DFT results

Within HISS, a Si dangling bond (backed by two Si and one Ge, a centre of the Pb family) near the interface of SiO2 on strained Si0.75Ge0.25(001), lattice-matched in-plane to Si (0.9 Å into the Si0.75Ge0.25 from interface 1, total charge 0, reaction: Si• + H2S → Si-SH + H) (remark: one path at one site in one model; the bonds that change differ from those named; the released atom ends up bonded, not free; an end point may not be fully relaxed; not checked against measurements) is found to have an Ea,fwd of 0.55 eV, a reverse reaction barrier of 1.03 eV and an energy of reaction (final minus initial state) of -0.48 eV.
near-interface O vacancy in Al2SiO5/GaN(0001) (0.8 Å into the amorphous Al2SiO5 from interface 1, the Ga face, (0001), of GaN against Al2SiO5, total charge 0, reaction: the O vacancy + H2 → 2 H on its cations) was studied in RPBE (remark: one path at one site in one model; the reactants have a lower arrangement; not checked against measurements), where its Ea,fwd equals 0.53 eV and its energy of reaction (final minus initial state) equals -0.69 eV.
Within HISS, an O vacancy near the interface of SiO2 on 4H-SiC(11-20) (3.2 Å into the amorphous SiO2 from interface 1, total charge 0, reaction: Si-Si + H2 → Si-H + H-Si) (remark: one path at one site in one model; may include a change elsewhere in the stack; not checked against measurements) is found to have an Ea,fwd of 2.80 eV, a reverse reaction barrier of 3.14 eV and an energy of reaction (final minus initial state) of -0.34 eV.
Within RPBE, an O vacancy near the interface of SiO2 on Si(001) (0.0 Å into the Si from interface 1, total charge 0, reaction: among the atoms of Si-Si + HCl, a step that breaks Si-Si and Cl-H and forms Si-H, Si-H and Si-Cl) (remark: one path at one site in one model; a more direct path may be much lower; not checked against measurements) is found to have an Ea,fwd of 1.16 eV and a reverse reaction barrier of 0.60 eV.
an O vacancy near the interface of GeO2 on Ge(001) (0.6 Å into the amorphous GeO2 from interface 1, total charge 0, reaction: among the atoms of Ge-Ge + HCl, a step that breaks Ge-Ge and O-H and forms Ge-Cl, Ge-O, Ge-H and Ge-O) was studied in HISS (remark: one path at one site in one model; a more direct path may be much lower; may include a change elsewhere in the stack; not checked against measurements), where its Ea,fwd equals 0.66 eV and its reverse reaction barrier equals 2.56 eV.
a dangling bond on an In atom bonded to two P and one O, close to the interface of In-terminated InP(001) with Al2O3 (0.4 Å into the InP from interface 2, the lower cation-terminated (001) face of InP against Al2O3, total charge 0, reaction: In-H → H in one of that atom's back bonds) was studied in HISS (remark: one path at one site in one model; the bonds that change differ from those named; not checked against measurements), where its Ea,fwd equals 1.32 eV.
Within RPBE, a regular Si-Si bond near the SiO2/relaxed Si0.25Ge0.75(001) interface (0.7 Å into the Si0.25Ge0.75 from interface 2, total charge 0, reaction: Si-Si + H2O → Si-OH + H-Si) (remark: one path at one site in one model; the bonds that change differ from those named; the reactants have a lower arrangement; not checked against measurements) is found to have an Ea,fwd of 1.67 eV and an energy of reaction (final minus initial state) of 0.31 eV.
Within HISS, a dangling bond on a twofold-coordinated N atom (two Si neighbors) close to the SiO2/Si3N4 interface (2.8 Å into the amorphous Si3N4 from interface 2, total charge 0, reaction: N-H → bare N + H on a nearby anion) (remark: one path at one site in one model; not checked against measurements) is found to have an Ea,fwd of 1.80 eV, a reverse reaction barrier of 0.18 eV and an energy of reaction (final minus initial state) of 1.62 eV.